Calculated properties

At the PBEsol+U level, LiVS3 (Cm, no. 8) shows a hole mass (harmonic mean over directions) of 1.659 m_e.